Computed values

When Ba₂Bi (I4/mmm) is calculated with r2SCAN, the ΔHf is -0.99 eV/atom.
We ran r²SCAN+rVV10 on CuSbTe (C2/m) and found that its ΔHf is -0.04 eV/atom.
When Ho₈PtCu₈Pb₇ (Fmm2) is calculated with r2SCAN, the ΔHf is -0.49 eV/atom.
We ran r²SCAN+rVV10 on trigonal SrGe₂ and found that its ΔHf is -0.59 eV/atom.
We ran r²SCAN+rVV10 on In₄Se₃S (P6₃mc) and found that its ΔHf is -0.66 eV/atom.
When NaCl-type ThGe is calculated with r2SCAN, the ΔHf is -0.92 eV/atom.
When anorpiment (As₂S₃) (P1̄) is calculated with r²SCAN+rVV10, the ΔHf is -0.17 eV/atom. In experiments on As2S3 (α, orpiment, P21/c), the formation enthalpy is -85.8 kJ/mol, or -0.178 eV/atom (298.15 K).
When Zn₂Mn₃O₈ (P4₃32) is calculated with r2SCAN, the ΔHf is -1.92 eV/atom.
When PbIn₈Ga₁₆Al₆SiO₄₈ (C2) (NSP calculation) is calculated with r²SCANh, the ΔHf is -2.21 eV/atom.
When NaTlTi₄(PO₄)₆ (R3̄) is calculated with HSE06, the ΔHf is -2.63 eV/atom.
When MgSc2O4 (Fd-3m) is calculated with HSE06, the ΔHf is -3.43 eV/atom.
When TmCuS₂ (Pnma) is calculated with r²SCAN+rVV10, the ΔHf is -1.62 eV/atom.
When Hg₄Te₂SeS (I4̄2m) is calculated with r²SCAN+rVV10, the ΔHf is -0.17 eV/atom.
We ran r2SCAN on NaAu₂Zn₃ (P6/mmm) and found that its ΔHf is -0.27 eV/atom.
We ran r²SCAN+rVV10 on Ag3Sn2Te4 (C2/c) and found that its ΔHf is -0.12 eV/atom.
When Ta₂Ni₃Ge (P6₃/mmc) is calculated with r2SCAN, the ΔHf is -0.36 eV/atom.
We ran r2SCAN on PtZnSn (F4̄3m) and found that its ΔHf is -0.49 eV/atom.
We ran B3LYP on NaBa₇W₈O₃₂ (I4̄) and found that its ΔHf is -2.77 eV/atom.
We ran r2SCAN on HfTiB₄ (P6/mmm) and found that its ΔHf is -1.08 eV/atom.
When ZnV₃O₇ (Pnma) is calculated with r²SCANh, the ΔHf is -2.50 eV/atom.
We ran r2SCAN on Y11PdF36 (P1) and found that its ΔHf is -4.17 eV/atom.
When La₁₁Au₁₂ZnBi₁₆ (P1) is calculated with HSEsol, the ΔHf is -0.87 eV/atom.
We ran PBE0 on Ba(C₂H₂O₄)(C₂O₄)·2H₂O (C2/c) and found that its ΔHf is -1.34 eV/atom.
When RbAlO₂ (Pbca) is calculated with r2SCAN, the ΔHf is -2.79 eV/atom.